Computed values

Within r2SCAN+SOC, TiSn(PO4)2 [No. 11] is found to have a spin splitting of the valence band of 0.00 meV, a spin-splitting parameter α of the valence band of 0.00 eV Å, a SOC-induced conduction-band spin splitting of 0.00 meV and a conduction-band spin-splitting coefficient α of 0.00 eV Å.
Within r2SCAN+SOC, YAsS3 [No. 40] is found to have a spin splitting of the valence band of 0.00 meV, a spin-splitting parameter α of the valence band of 0.15 eV Å and a SOC-induced conduction-band spin splitting of 0.00 meV.
Within r2SCAN+SOC, FrCu2Cl3 [Cmcm] is found to have a spin splitting of the valence band of 0.00 meV, a spin-splitting parameter α of the valence band of 0.00 eV Å, a SOC-induced conduction-band spin splitting of 0.00 meV and a conduction-band spin-splitting coefficient α of 0.00 eV Å.
Within r2SCAN+SOC, Rb2ZrO3 [No. 63] is found to have a spin splitting of the valence band of 0.00 meV, a spin-splitting parameter α of the valence band of 0.00 eV Å, a SOC-induced conduction-band spin splitting of 0.00 meV and a conduction-band spin-splitting coefficient α of 0.00 eV Å.
Within r2SCAN+SOC, LiLa2AgO2S2 [No. 115] is found to have a spin splitting of the valence band of 0.00 meV, a spin-splitting parameter α of the valence band of 0.12 eV Å and a SOC-induced conduction-band spin splitting of 0.00 meV.
Within r2SCAN+SOC, K2MoOS3 [No. 62] is found to have a spin splitting of the valence band of 0.00 meV, a spin-splitting parameter α of the valence band of 0.00 eV Å, a SOC-induced conduction-band spin splitting of 0.00 meV and a conduction-band spin-splitting coefficient α of 0.00 eV Å.
Within r2SCAN+SOC, Sr3Zn2O4Cl2 [No. 139] is found to have a spin splitting of the valence band of 0.00 meV, a spin-splitting parameter α of the valence band of 0.00 eV Å, a SOC-induced conduction-band spin splitting of 0.00 meV and a conduction-band spin-splitting coefficient α of 0.00 eV Å.
C10H10N6 [P-1] was studied in r2SCAN+SOC, where its spin splitting of the valence band equals 0.00 meV, its spin-splitting parameter α of the valence band equals 0.00 eV Å, its SOC-induced conduction-band spin splitting equals 0.00 meV and its conduction-band spin-splitting coefficient α equals 0.00 eV Å.